Calculated properties

The reaction GeCl2(g) + Cl* → GeCl3* (insertion in a surface bond) at a surface Si atom on Cl-covered Si(110) (surface cell area 1.25 nm²) was studied in HSE06-D3(BJ)//r²SCAN+rVV10 (remark: not checked against measurements; includes the strain of a crowded layer), where its pre-reaction adsorption energy, negative when bound equals -0.50 eV and its E(product) − E(separated reactants) equals 0.21 eV.
Within ωB97M-V//r²SCAN+rVV10 with a CCSD(T) cluster correction, the reaction O-H* + SiMe3(NC4H8) → O-SiMe2(NC4H8)* + CH4 (first ligand exchange) on amorphous SiO<sub>2</sub> with an areal OH density of 4.1 groups/nm² (surface cell area 1.45 nm²) (remark: not checked against measurements; one patch of a glass that a learned potential made; the reference surface relaxed to a lower form) is found to have a pre-reaction adsorption energy, negative when bound of -1.10 eV, an energy of the separated products relative to the separated reactants of -1.84 eV, a reaction energy ΔE, separated reactants → adsorbed products (before desorption) of -1.97 eV and a product desorption energy of 0.13 eV.